At the PBE0-D3(BJ) on r²SCAN+rVV10 geometries level, the reaction Si-O + H2O → Si-OH + H-O of one molecule with one Si-O bond in amorphous TiSi2O6 network (at one 1.61 Å bond picked as typical, with the attacked Si bonded to 4 O, and the leaving O to 2 Si at an angle of 134° to the bond) (remark: barely checked against measurements; a learned potential made the glass; other bonds change too; probably about 0.2 eV too low, to judge by coupled cluster on molecules; the search is unsure in glasses with a metal; the attacked bond doesn't fully break; counted from a lower form of the glass) shows a transition-state energy relative to the gas-phase molecule and pristine glass of 1.38 eV.
According to r²SCAN+rVV10, the reaction Si-CH3 + HBr → Si-Br + CH4 of one molecule with one Si-CH3 bond in organosilicate glass (SiCOH) with one methyl group to three Si (modelled as Si30C10O55H30) (at one 1.83 Å bond picked as typical, with the attacked Si bonded to 3 O and 1 C, and the leaving C to 3 H and 1 Si at angles of 110°, 110° and 112° to the bond) (remark: barely checked against measurements; the glass is a bond-switching model; probably about 0.2 eV too low, to judge by coupled cluster on molecules) has a transition-state energy relative to the gas-phase molecule and pristine glass of 1.65 eV and a transition-state energy above the molecule's lowest state beside the bond of 1.59 eV.
According to PBE0-D3(BJ) on r²SCAN+rVV10 geometries, the reaction Hf-O + H2S → Hf-SH + H-O of one molecule with one Hf-O bond in amorphous HfSiO4 network (at one 1.97 Å bond picked for a low product, with the attacked Hf bonded to 6 O, and the leaving O to 2 Hf at an angle of 107° to the bond) (remark: barely checked against measurements; a learned potential made the glass; other bonds change too; probably about 0.2 eV too low, to judge by coupled cluster on molecules; the search is unsure in glasses with a metal; the attacked bond doesn't fully break) has a transition-state energy relative to the gas-phase molecule and pristine glass of -0.19 eV.
At the r²SCAN+rVV10 level, the reaction Ge-Se + H2O → Ge-OH + H-Se of one molecule with one Ge-Se bond in amorphous GeSe2 network (at one 2.39 Å bond picked as typical, with the attacked Ge bonded to 4 Se, and the leaving Se to 2 Ge at an angle of 78° to the bond) (remark: barely checked against measurements; a learned potential made the glass; probably about 0.2 eV too low, to judge by coupled cluster on molecules; the highest of 2 saddles) shows a transition-state energy relative to the gas-phase molecule and pristine glass of 1.07 eV and a transition-state energy above the molecule's lowest state beside the bond of 1.47 eV.
At the r²SCAN on r²SCAN+rVV10 geometries level, the reaction Al-O + HBr → Al-Br + H-O of one molecule with one Al-O bond in amorphous Al3O3N network (at one 1.84 Å bond picked as typical, with the attacked Al bonded to 4 O and 1 N, and the leaving O to 3 Al at angles of 95° and 122° to the bond) (remark: barely checked against measurements; a learned potential made the glass; other bonds change too; probably about 0.2 eV too low, to judge by coupled cluster on molecules; the search is unsure in glasses with a metal; the attacked bond doesn't fully break) shows a transition-state energy relative to the gas-phase molecule and pristine glass of 4.73 eV and a transition-state energy above the molecule's lowest state beside the bond of 0.45 eV.
According to PBE0-D3(BJ) on r²SCAN+rVV10 geometries, the reaction Si-O + NH3 → Si-NH2 + H-O of one molecule with one Si-O bond in densified vitreous SiO2 (at one 1.64 Å bond picked for a low transition state, with the attacked Si bonded to 4 O, and the leaving O to 2 Si at an angle of 122° to the bond) (remark: barely checked against measurements; the glass is a bond-switching model; probably about 0.2 eV too low, to judge by coupled cluster on molecules) has a transition-state energy relative to the gas-phase molecule and pristine glass of 0.56 eV and a transition-state energy above the molecule's lowest state beside the bond of 0.93 eV.